Within r²SCAN, NaAuGe<sub>2</sub>Cl<sub>6</sub> (Pa-3, #205) (window: 120 400) is found to have a scattering efficiency of the strongest Raman line between 120 and 400 cm⁻¹ of 241.7 10⁻⁹ per cm and steradian, a scattering efficiency of all the Raman lines between 120 and 400 cm⁻¹, longitudinal ones aside of 717.6 10⁻⁹ per cm and steradian, a share of the strongest Raman line between 120 and 400 cm⁻¹ in the spectrum's area of 15 % and a highest vibration at Γ, without the longitudinal shift of 389 cm⁻¹.